Simulation summary

KTl₄Br₅ in Immm, No. 71, substitutional S on the Br site (S_Br) (site 1 of 3), 1 out of 15 by PBEsol (remark: doubtful: it relaxed to a cell whose proportions differ from the given one's by over 8%) => energy of substitution 2.26 eV
NbV₂ in P6₃/mmc, No. 194, substitutional Hf on the vanadium site (Hf_V) (6-fold site), 1 out of 24 by PBEsol => energy of substitution 1.10 eV
Hf₂Ti₂CN₃ in P4/mmm, No. 123, substitutional Si on the C site (Si_C), 1 out of 4 by LDA (remark: doubtful: it includes the strain energy of another functional's geometry) => energy of substitution 3.59 eV
InGaZnO₄ in R3m, No. 160, substitutional Ir on the In site (Ir_In), 1 out of 7 by PBEsol => energy of substitution 2.94 eV
Ti₃Ni₂Au₃ in P-62m, No. 189, substitutional Hg on the Au site (Hg_Au), 1 out of 9 by MACE-MPA-0 (machine-learned potential) => energy of substitution 0.68 eV
WMo₂Se₂Te₄ in P-6m2, No. 187, substitutional Bi on the Te site (Bi_Te) (site 2 of 2), 1 out of 16 by TM (remark: doubtful: it includes the strain energy of another functional's geometry) => energy of substitution 1.33 eV
LaPbO₂Cl in P2₁/m, No. 11, substitutional Ba on the La site (Ba_La), 1 out of 6 by rMS-RPBEl (remark: doubtful: it includes the strain energy of another functional's geometry) => energy of substitution 3.36 eV
CaHBr₂ in P-1, No. 2, substitutional Cl on the Br site (Cl_Br) (site 2 of 2), 1 out of 16 by PBEsol => energy of substitution -0.38 eV
Mg2InCr3S8 in R-3m, Cl substituting for S (next to 3 Cr and 1 Mg), 1 in 16 by PBEsol (remark: not the ground state) => energy of substitution 0.20 eV
Ba₄BiSe₂ in I4₁/amd, No. 141, substitutional Zr on the Ba site (Zr_Ba), 1 out of 16 by PBEsol => energy of substitution 2.79 eV
AlBN₂ in P3m1, No. 156, substitutional Ge on the B site (Ge_B), 1 out of 9 by MACE-MPA-0+D3(BJ) (machine-learned potential) => energy of substitution 1.52 eV
Cd₇HgSe₇Te in P3m1, No. 156, substitutional Au on the Cd site (Au_Cd) (site 1 of 7), 1 out of 21 by SOGGA11 (remark: doubtful: it includes the strain energy of another functional's geometry) => energy of substitution 2.43 eV